Calculated properties

DFT (r2SCAN) gives K3TaTe2Se2 (Pnma) a net magnetization of 0.00 μ_B/atom. the study of doping limits (r2SCAN, against HSE06's band edges) gives KNd2NbO6 (C2/m, #12) an n-type doping limit below the CBM of 0.35 eV and an E<sub>pin</sub>(p-type) − E<sub>VBM</sub> of 1.37 eV. the study of doping limits (r2SCAN, against HSE06's band edges) predicts that zinc carbodiimide (I-42d) has an n-type doping limit below the CBM of 0.795 eV and an E<sub>pin</sub>(p-type) − E<sub>VBM</sub> of 1.35 eV. DFT (r2SCAN) predicts that Ta<sub>2</sub>Hf<sub>2</sub>C<sub>3</sub>F (R3m) (without spin polarization) has a mass density of 11.41 g/cc, a crystal binding energy relative to isolated atoms of 7.65 eV per atom and a Fermi-level density of states of 0.814 per eV per atom. r2SCAN+rVV10 gives Cr<sub>3</sub>Zn<sub>3</sub>O<sub>8</sub> (R-3m) a net magnetization of 0.57 μ_B/atom. r2SCAN+rVV10 predicts that Al<sub>2</sub>Zn<sub>3</sub>Se<sub>6</sub> (R3) has a mass density of 4.65 g/cc, an energy above the convex hull of competing phases of 22 meV atom⁻¹ and a crystal binding energy relative to isolated atoms of 3.51 eV per atom. r2SCAN+rVV10 predicts that NaTbCdTe3 (Cmcm) has a mass density of 5.96 g/cc and an energy above the convex hull of competing phases of 72 meV atom⁻¹. DFT (r2SCAN) predicts that TaHfN<sub>2</sub> (P6<sub>3</sub>/mmc) (without spin polarization) has a formation energy of -1.47 eV per atom. DFT (r2SCAN) predicts that FeMn (Pmma) has a maximum local moment m<sub>max</sub> of 3.62 μB, a spontaneous magnetization of 0.00 T and an absolute value of the spin polarization at E<sub>F</sub> of 0.00 %. DFT (r2SCAN) predicts that Zn<sub>7</sub>Hf<sub>6</sub> (R-3m) has a maximum local moment m<sub>max</sub> of 0.63 μB, a spontaneous magnetization of 0.00 T, an absolute value of the spin polarization at E<sub>F</sub> of 0.00 % and an energy of the lowest non-ferromagnetic order relative to the ferromagnetic state of -17 meV per magnetic atom. r2SCAN+U gives Ti<sub>20</sub>BiBa<sub>7</sub>O<sub>36</sub> (P1) a formation energy of -2.99 eV per atom. r2SCAN+U gives Mn<sub>13</sub>Cu<sub>11</sub>O<sub>32</sub> (R32) a net magnetization of 0.50 μ_B/atom. DFT (PBEsol) predicts that Ir<sub>3</sub>Rh<sub>7</sub> (C2/m) has a formation energy of -0.02 eV per atom. DFT (r2SCAN) predicts that Cr7IrN16 (Amm2) has a shear modulus G of 160 GPa and a tensile modulus of 367 GPa. r2SCAN+U predicts that Li3Ni2SbO6 (C2/m) has a compression modulus of 122 GPa. r2SCAN+rVV10 gives Sc<sub>4</sub>AsS<sub>3</sub> (I4/mmm) a shear modulus G of 64 GPa and a tensile modulus of 159 GPa. r2SCAN+rVV10 gives CdAg<sub>2</sub>SiSeS<sub>3</sub> (Pmn2<sub>1</sub>) a mass density of 4.89 g/cc, an energy above the convex hull of competing phases of 18 meV atom⁻¹ and a crystal binding energy relative to isolated atoms of 3.57 eV per atom. hybrid DFT (HSE06) predicts that rubidium tellurite (P-3) has a calculated energy gap of 4.84 eV. DFT (r2SCAN) predicts that Cu8Sn3MoSe4S8 (Cm) has a formation energy of -0.38 eV per atom. DFT (r2SCAN) gives the Zn<sub>11</sub>Gd<sub>3</sub> (013) surface (Immm) a surface energy γ of 1.26 J m-2. DFT (r2SCAN) predicts that the WC-type chromium monocarbide (30-31) surface (P-6m2) (without spin polarization) has a surface energy γ of 3.32 J m-2. DFT (r2SCAN) predicts that the Sc<sub>4</sub>Sb<sub>3</sub> (100) surface (I-43d) (remark: on the second side of (100), with the saddle 0.59 eV below the gas) has an E<sub>a</sub>(NH<sub>3</sub>(g) dissociative adsorption, r2SCAN) of 0.00 eV. DFT (r2SCAN) predicts that Cu<sub>2</sub>KS<sub>3</sub> (Cmcm) has a shear modulus G of 12 GPa and a tensile modulus of 33 GPa. r2SCAN+rVV10 gives CaPd4Al8 (I4/mmm) a formation energy of -0.69 eV per atom.